CoNi<sub>3</sub>Cu<sub>2</sub> [P-3m1] by PBEsol -> electronic density of states near the Fermi level (within about 0.4 eV) 1.102 states/eV per atom, spin polarisation in the vicinity of the Fermi level -63.01 %, G<sub>H</sub> 89.62 GPa, E<sub>Hill</sub> 235.0 GPa, C<sub>11</sub> 365.5 GPa, C<sub>12</sub> 147.0 GPa
Mo<sub>2</sub>ReSnS<sub>8</sub> [Pm] by r²SCAN+D3(BJ) -> electronic density of states near the Fermi level (within about 0.4 eV) 0.272 states/eV per atom, ΔE relative to the Pmm2 ordered structure (57% unlike pairs) -7.973 meV/atom
Zr5Al4 [P63/mcm] by r²SCAN+D3(BJ)-ATM -> electronic density of states near the Fermi level (within about 0.4 eV) 0.772 states/eV per atom
Cr<sub>6</sub>FeCoB<sub>4</sub> [Amm2], (001) in-plane biaxial strain of -1.6% by N12 -> electronic density of states near the Fermi level (within about 0.4 eV) 0.801 states/eV per atom
RuCo<sub>3</sub>Si<sub>8</sub> [Cmmm] by r²SCAN+rVV10 -> electronic density of states near the Fermi level (within about 0.4 eV) 0.383 states/eV per atom
Ti<sub>6</sub>C<sub>3</sub>S<sub>2</sub> [C2/m], (100) in-plane biaxial strain of -1% by PBEsol -> electronic density of states near the Fermi level (within about 0.4 eV) 0.489 states/eV per atom, E(ε) − E(0) 2.365 meV/atom, average in-plane stress (tensile positive) -3.010 GPa
Mn<sub>2</sub>Co<sub>3</sub>Ga [P-3m1] by PBEsol (remark: doubtful) -> electronic density of states near the Fermi level (within about 0.4 eV) 0.718 states/eV per atom
BaSrCo<sub>4</sub>P<sub>8</sub> [P4/mmm] by SOGGA -> electronic density of states near the Fermi level (within about 0.4 eV) 0.562 states/eV per atom